## the reaction CH3C(CH)OH* → CH2C(CH)OH* + H* on Ru(10-15)
optB88-vdW//rev-vdW-DF2 results
remark: the same calculation in rev-vdW-DF2 missed its lab check
forward activation barrier from the adsorbed reactant: 0.73 eV

## periodic bulk crystal of CaO (Fm-3m), etch reaction CaO(s) + 2 Hacac(g) → Ca(acac)2(g) + H2O(g)
r2SCAN+rVV10 results
energy of the overall reaction per atom removed: 0.27 eV

## amorphous In-Ga-Zn oxide (In:Ga:Zn = 3:1:1), Zn atom (bonded to 6 O; to 5 O without the defect; 3.15 Å from the defect) at an O vacancy holding one H (charge -1; as H on metal; the missing O was bonded to 2 In and 1 Zn; nearest metals In at 1.6 Å, In at 2.1 Å, In at 2.2 Å, Zn at 2.6 Å and Zn at 3.1 Å)
LAK on r2SCAN geometries results
remark: such values missed their lab check; a learned potential made the glass; it may ionize in a larger cell; metals trap two of the electrons, and in HSE06 such forms are almost never as stable as charge +1
C_Q (e²qQ/h) of ⁶⁷Zn: -12.2 MHz

## reaction Ti(CH3CH(CH3)O)3(CH3C(CH3)O)* → Ti(CH3CH(CH3)O)3* + CH3C(CH3)O* on Al-terminated γ-TiAl(110)
rev-vdW-DF2 results
remark: this method missed its lab check; the barrier may be too low, as DFT didn't follow the whole path
forward activation barrier from the adsorbed reactant: 1.08 eV

## clean, distorted cubic TaN(100) surface, surface Ta atom (bonded to 3 N, and to N of the adsorbate; level with the adsorbate-free surface's top heavy atom) beside reacted NF3 (split into N (on Ta) and 3 × F (on Ta)), coverage 0.65 per nm²
RPBE ΔSCF on r2SCAN+rVV10 geometries results
remark: its lab check passed, but had no case like this; the thin slab distorts; the surface is metastable, as it has a lower form; the slab is probably too thin, so it may be 0.4 eV off; its calibration, in a metal, may not carry over; other products may be lower
Ta 4f7/2 BE (vs. E<sub>F</sub>, one-point calibration to experiment): 23.48 eV

## Si substituting for Ir at the metastable form of the coincidence interface of IrAl(110) with O-terminated α-quartz SiO2(0001), one solute atom per 1.27 nm², matched at 10:6 surface cells, rotated by 0°, SiO2 strained by 1.4% and -0.6%
RPBE results
remark: the same calculation in r2SCAN missed its lab check; an idealized interface, with no sites tried inside the SiO2; the partner has distorted; the clean interface may be only metastable; the fracture surfaces are metastable; the conductor would break within itself first; the bare oxygen-rich face may have a lower form
Rice-Wang strengthening energy per solute atom (positive = strengthening, negative = embrittling), solute remaining on the IrAl surface: 0.41 eV

## the product complex of the gas-phase ligand exchange WCl5 + AlH3 → WHCl4 + AlH2Cl, doublet
r2SCAN-D4//ωB97X-D3(BJ) (ωB97X-V for some structures) results
remark: not checked against measurements; strong spin-orbit coupling is left out
enthalpy at 298 K with respect to the infinitely separated reactants: -227.2 kJ/mol

## amorphous gallium-zinc oxide (1:1 Ga:Zn), Zn atom (bonded to 4 O at 1.92 to 2.05 Å) (the lower in coupling of 2 such), defect-free, quenched sample 1
HSE06 on r2SCAN geometries results
remark: such values missed their lab check; a learned potential made the glass
C_Q (e²qQ/h) of ⁶⁷Zn: -20.4 MHz

## TiSi (titanium monosilicide) (Pnma), point defect H<sub>i</sub>, most stable site, H next to 4 Ti and 4 Si, H taken from H2 gas
PBEsol on rescaled r2SCAN geometries results
remark: not checked against measurements
solution energy E<sub>sol</sub> excluding zero-point energy: -0.01 eV
energy of dissolution (r2SCAN ZPVE included): 0.03 eV

## Cu (Fm-3m), cleavage through a sheet of Y on Cu sites in the (111) plane, 4.52 Y per nm² or 1 per 4 primitive cells of the plane, neutral cell, cut between atomic planes 2.06 Å apart
RPBE on rescaled r2SCAN geometries results
remark: the same calculation in r2SCAN missed its lab check
change in relaxed cleavage energy per yttrium atom (energy of segregation from the crystal to the cleaved surface, negative means embrittlement): -1.40 eV
relaxed (W<sub>sep</sub> − W<sub>sep</sub>,pure)/W<sub>sep</sub>,pure: -43.0 %

## Ge3≡Ge• dangling bond near the GeO<sub>2</sub>/Ge(001) interface, 0.9 Å into the Ge from interface 1, total charge +1, reaction: Ge-H + H on an anion → bare Ge + H2
HISS results
remark: one path at one site in one model; not checked against measurements
reaction energy, ΔE: 1.45 eV

## gas-phase dissociation Ti(C5Me5)(OMe)3 → Ti(C5Me5)(OMe)2 + OCH3
ωB97M-V//ωB97X-D3(BJ) results
remark: not checked against measurements
0 K bond dissociation energy: 3.51 eV

## Pca2₁ HfO<sub>2</sub> with 6.25% C on the cation sites, stress-free, one quasi-random Hf30C2O64 cell, uniform polarization reversal through the tetragonal structure
DFT-PBEsol results
remark: not checked against measurements; the tetragonal structure is no minimum here, so the path may pass by others
transition-state energy for polarization switching, relative to the initial polar state: 105.3 meV per formula unit
ΔE between final and initial polarization states, E<sub>final</sub> − E<sub>initial</sub>, with dopants kept on their original sites: -2.7 meV per formula unit
P<sub>s</sub> = ΔP/2 along the c axis: 50.7 μC cm⁻²

## gaseous WClBr, name: bromochlorotungsten
r2SCAN-D4//ωB97X-D3(BJ) results
remark: a ground state's spin is unsure
electronic energy difference (triplet minus quintet): 0.67 eV

## germanium-I, point defect v<sub>Ge</sub>, at the measured lattice, charge -1, spin 1/2, about Cs symmetry, nucleus: Ge with 4 Ge at 2.45 to 2.49 Å, 2.49 Å from the atom with the most spin, mean of 2 alike
DD-PBE0 on HSE06 geometries results
remark: probably depends on the cell's size; sensitive to the k-mesh
spin-up minus spin-down electron count in the atom's Voronoi cell: 0.038 electrons

## low-density amorphous InGaZnO<sub>4</sub> (4.75 g/cm³), O atom (bonded to 2 In and 2 Zn; to 2 In and 1 Zn without the defect; 2.86 Å from the defect) at interstitial H (charge -1; as H on metal; nearest metals In at 1.7 Å, In at 3.0 Å, Ga at 3.2 Å, In at 3.3 Å and Zn at 3.6 Å)
DFT-r2SCAN results
remark: not checked against measurements; a learned potential made the glass; usually not the lowest form at this charge; without the cell's charged background, about 0.2 eV higher per unit of positive charge; with the core hole its sign may differ
initial-state O 1s core-level shift (CLS) from the mean O binding energy in the defect-free film: -0.46 eV
change in the atom's initial-state O 1s binding energy on introducing the defect: -0.45 eV